DFT results

At the DFT (PBE) level, FePd3 (Pm-3m) (at the lattice parameters of Ni3Fe) shows a density of states within about 0.2 eV of the Fermi level of 0.910 states/eV per atom, a mean Fermi velocity of 3.067 10⁵ m/s, a spin polarisation near the Fermi level of -51.15 %, a shear modulus (Hill average) of 172.8 GPa, a Young's modulus (Hill average) of 472.5 GPa and an elastic constant C11 of 710.9 GPa.
According to PBE+D3(BJ), ordered AuGa0.5Al1.5 (Pmmm) has a density of states within about 0.2 eV of the Fermi level of 0.366 states/eV per atom.
According to DFT (r2SCAN), InSb (Immm) has a density of states within about 0.2 eV of the Fermi level of 0.367 states/eV per atom and a mean Fermi velocity of 13.21 10⁵ m/s.
At the DFT (r2SCAN) level, TaHfC2 (P4/mmm) shows a density of states within about 0.2 eV of the Fermi level of 0.249 states/eV per atom and a mean Fermi velocity of 8.571 10⁵ m/s.
At the DFT (r2SCAN) level, GeSi4C4Sn (Imm2) (+1% (001) biaxial strain) shows a density of states within about 0.2 eV of the Fermi level of 0.085 states/eV per atom.
At the DFT (PBEsol) level, TaNb2Hf2C5 (R3m) shows a density of states within about 0.2 eV of the Fermi level of 0.295 states/eV per atom.
At the WC level, NiPdTi2Si4 (Pm) (under 3 GPa) shows a density of states within about 0.2 eV of the Fermi level of 0.440 states/eV per atom.
According to DFT (PBEsol), Pb3AgAu (C2) (-4.5% strain along the [001] axis, no transverse cell relaxation) has a density of states within about 0.2 eV of the Fermi level of 0.412 states/eV per atom and a uniaxial stress, positive in tension of -3.738 GPa.
At the DFT (LDA) level, SnZrS4 (P-4m2) (remark: doubtful) shows a density of states within about 0.2 eV of the Fermi level of 0.129 states/eV per atom.
At the r2SCAN+D3(BJ) level, NbNBr (Pmn21) (on the lattice of NbNCl) shows a density of states within about 0.2 eV of the Fermi level of 0.372 states/eV per atom.
According to DFT (PBEsol), NiMnP (P-62m) ((11-20) plane strained biaxially by +1.6%, remaining dimensions unchanged) has a density of states within about 0.2 eV of the Fermi level of 0.617 states/eV per atom, a spin polarisation near the Fermi level of -59.68 %, a largest spin moment on one atom of 2.371 μB, an energy relative to the unstrained cell of 7.545 meV/atom and a mean in-plane stress, positive in tension of 6.847 GPa.
According to SCAN, Ti2CSn MAX phase (P63/mmc) has a density of states within about 0.2 eV of the Fermi level of 0.427 states/eV per atom.